Simulation summary

According to GGA-PBEsol, CsKScBiS4 [P2/m] has a frequency of the lowest Γ-point optical mode (negative values denote imaginary frequencies) of 49.26 cm⁻¹, an average ε∞ of 6.828 and a zero-frequency electronic refractive index (directional average) of 2.613.
According to r²SCAN, rhombohedral SnYN2 [R-3m] has a frequency of the lowest Γ-point optical mode (negative values denote imaginary frequencies) of 31.34 cm⁻¹.
At the HSE level, monoclinic HfCd2O4 [C2/m] ((001) biaxial strain, ε = +1.5%) shows a frequency of the lowest Γ-point optical mode (negative values denote imaginary frequencies) of 67.52 cm⁻¹.
According to GGA-PBEsol, WTaCu2 [P-6m2] has a frequency of the lowest Γ-point optical mode (negative values denote imaginary frequencies) of 59.44 cm⁻¹.